Simulation summary

We ran HSE06 on Co2Al3 [P-3m1, no. 164] and found that its calculated band gap is 0.00 eV.
When Ta11TiSn2Pb2 [C2, no. 5] is calculated with r2SCAN, the mean distance from Ti to its 14 nearest neighbours is 3.097 Å and the mean distance from Ta to its 14 nearest neighbours is 3.090 Å.
When the (100) YAuO surface [P4/nmm, no. 129] (9.5 Å thick film) is calculated with HISS+SOC, the calculated smallest direct gap is 0.262 eV.
When TiTaRu4Al2 [P4/mmm] is calculated with LDA, the density of states within about 0.4 eV of the Fermi level is 0.626 states/eV per atom.
When substitutional Si on the Al site (SiAl) in Ca4Zn2Al [R-3m, no. 166] (site fraction 1/4) is calculated with PBEsol, the density of states within about 0.4 eV of the Fermi level is 0.682 states/eV per atom.
When the (100) ZrGaSe surface [P4/nmm, no. 129] (3.7 Å thick film) is calculated with LDA, the density of states within about 0.2 eV of the Fermi level is 0.519 states/eV per atom.
We ran r2SCAN+D3(BJ) on substitutional Sb on the Te site (SbTe) (5-fold site) in beta-tellurium(I) iodide [C2/m, no. 12] (site fraction 1/12) and found that its lattice constant a is 15.66 Å, its lattice constant b is 4.214 Å, its lattice constant c is 12.25 Å, its mean distance from the doped site to its 5 nearest neighbours is 3.122 Å and its change in volume per atom is -0.297 %.
When the (10-11) surface of Mo6Cr7 [R-3m] (12.3 Å film) is calculated with HISS, the density of states within about 0.2 eV of the Fermi level is 0.589 states/eV per atom.
When the (010) La4N2O3 surface [C2/m, no. 12] (7.3 Å thick film) is calculated with PBEsol, the ionization potential is 3.03 eV.
We ran vdW-DF3-opt2 on the (10-10) BaPdAg2Ga4 surface [R-3m, no. 166] (6.3 Å thick film) (remark: doubtful: it includes the strain energy of another functional's geometry) and found that its surface energy is 0.89 J/m².
When the (0001) face of nickel(II) stannate (NiSnO3) [R-3, no. 148] (9.2 Å thick film) is calculated with HSE06, the net moment is 0.40 μB per atom.
When substitutional As on the N site (AsN) in Zr3GaN2 [P63/mmc, no. 194] (site fraction 1/12) is calculated with r2SCAN+SOC (remark: doubtful: it includes the strain energy of another functional's geometry), the substitution energy is 3.67 eV.